DFT results

Task: estimate the HSE06 result for a complex of a C atom occupying a Si lattice site and an As atom occupying a Si lattice site in alpha-quartz SiO₂ (P3₂21, no. 154) (charge 0, spin 1/2, about C1 symmetry, nucleus: As with 4 O at 1.73 to 1.90 Å, part of the defect and with the most spin) (remark: this charge is never the stable one; the isotropic part lacks core polarization; in a test radical the isotropic part was over 25% off the all-electron value).
Answer: principal ⁷⁵As hyperfine value (smallest in size) 3772 MHz, principal ⁷⁵As hyperfine value (middle in size) 3820 MHz and principal ⁷⁵As hyperfine value (largest in size) 4058 MHz